Computed values

At the r2SCAN+rVV10 level, TcCs2Br5F (I4mm, no. 107) shows a nearest-neighbour Tc–F distance of 1.93 Å, a nearest-neighbour Tc–Br distance of 2.52 Å and a nearest-neighbour Cs–Br distance of 3.72 Å.
According to r2SCAN meta-GGA, FeSc3Ca (Pm-3m, no. 221) has a magnetic moment per atom of 0.0 μ_B/atom.
According to HSE06 hybrid DFT, C16H32N2O9 (C2, no. 5) has a calculated Eg^dir of 6.69 eV and a calculated electronic band gap Eg with SOC included of 6.63 eV.
According to r2SCAN meta-GGA, orthorhombic indium molybdate has a crystal density of 3.74 g/cm3.
According to r2SCAN meta-GGA, FeHf4Si (P4/mcc, no. 124) has a ρλ along the worst axis of 36.1 ×10⁻¹⁶ Ω m² and a transport spin polarisation of 16 %.
At the r2SCAN meta-GGA level, Ir2RhCo2Ca2B4 (Fmmm, no. 69) shows a magnetic moment per atom of 0.0 μ_B/atom.
At the r2SCAN meta-GGA level, YRh3Ge2 (P63/mmc) shows an avg. Bader vol. (Y) of 14.1 Å^3, an avg. Bader vol. (Rh) of 17.9 Å^3 and an avg. Bader vol. (Ge) of 15.0 Å^3.
At the r2SCAN meta-GGA level, KIrCl2F4 (P42/mcm) shows an Ir spin moment magnitude (with SOC) of 0.64 μB.